r²SCAN predicts that the (110) face of K2NiF4-type strontium orthostannate (space group I4/mmm, #139) (terminated by half a layer of O over Sr2SnO2) has a surface energy γ of 1.1 J/m^2.
r²SCAN predicts that the (001) face of ordered Ge0.5Si0.5S2 (space group I-4, #82) (terminated by half a layer of Ge over 2 S) has a surface energy γ of 0.6 J/m^2.
r²SCAN predicts that the (110) face of spinel magnesium indium oxide (space group Fd-3m, #227) (terminated by half a layer of InO2 over MgInO2) has a surface energy γ of 1.6 J/m^2.
r²SCAN gives the (210) face of potassium strontium phosphate (KSrPO4) (space group Pnma, #62) (terminated by O over O) a surface energy γ of 0.6 J/m^2.
r²SCAN predicts that the (10-14) face of KTlO2 (space group R-3m, #166) (terminated by O over KTl) has a surface energy γ of 0.4 J/m^2.
r2SCAN+rVV10 gives the (0001) face of huangite (CaAl6(SO4)4(OH)12) (terminated by O (out of 4 O) over S, 3 O (out of 4 O) and 3 H) a surface energy γ of 0.4 J/m^2.
r2SCAN+rVV10 predicts that the (100) face of Ba2LaGeSe5 (space group Cmc21, #36) (terminated by Ba2LaGeSe5 over Ba2LaGeSe5) has a surface energy γ of 0.9 J/m^2.
r²SCAN gives the (041) face of Pt5Al3 (space group Pbam, #55) (terminated by Pt2Al over PtAl) a surface energy γ of 1.5 J/m^2.
r2SCAN+rVV10 gives the (100) face of Na(CH4ON2)Cl·H2O (space group C2, #5) (terminated by H over H and N) a surface energy γ of 0.3 J/m^2.
r²SCAN gives the (10-14) face of RbYO2 (space group R-3m, #166) (terminated by O over RbY) a surface energy γ of 0.6 J/m^2.
r²SCAN predicts that the (0001) face of Hf5Si3 (space group P63/mcm, #193) (terminated by half a layer of Hf over Hf3Si3) has a surface energy γ of 2.0 J/m^2.
r²SCAN gives the (112) face of ordered BeTe0.5Se0.5 (space group P-4m2, #115) (terminated by Be2TeSe over Be2TeSe) a surface energy γ of 0.4 J/m^2.